Calculated properties

We ran r2SCAN meta-GGA on S substituting for Si at the (114)[1-10] symmetric tilt grain boundary in C11b MoSi2 (substituting for Si 0.2 Å from the boundary plane, one solute atom per 0.81 nm²) (remark: not checked against measurements) and found that its bulk-to-segregation-site energy difference for the solute, substitutional in bulk MoSi2 as reference (negative = exothermic segregation) is -0.85 eV. When Si substituting for Mo at the coincidence interface of tetragonal MoSi2(110) with Ti-terminated TiN(111) (one antisite atom per 0.71 nm², matched at 4:9 surface cells, rotated by 0.1°, TiN strained by 0.9% and 0.6%) is calculated with GGA-PBEsol (remark: not checked against measurements; an idealized interface, with no sites tried inside the TiN), the segregation energy at the most stable site, relative to a substitutional site in bulk MoSi2 (negative = favorable segregation) is -3.46 eV.